Calculated properties

According to r2SCAN on HSE06 geometries, La on Hf's site next to interstitial H in HfZrO4 [Pc] (polar orthorhombic phase, Hf and Zr in alternate (001) planes, charge +1, spin 1/2, about C1 symmetry, nucleus: O with 2 Hf at 2.04 to 2.14 Å and 1 Zr at 2.15 Å, 4.55 Å from the atom with the most spin) (remark: a lower, rearranged state exists) has a ¹⁷O nuclear quadrupole coupling e²Qq/h of 1.27 MHz and a net spin within the atom's Voronoi cell of 0.029 electrons.